At the revTPSS level, monoclinic As₅BiSb₂Te₆ in Pm (remark: doubtful: it includes the strain energy of another functional's geometry) shows an energy of mixing from Bi3As5Te6 and Sb3As5Te6 in the Pm structure of 5.300 meV/atom.

According to PBEsol+D3(BJ), Bi2SbAs5Te6 in Pm (remark: doubtful: it includes the strain energy of another functional's geometry) has an energy of mixing from Bi3As5Te6 and Sb3As5Te6 in the Pm structure of 0.522 meV/atom.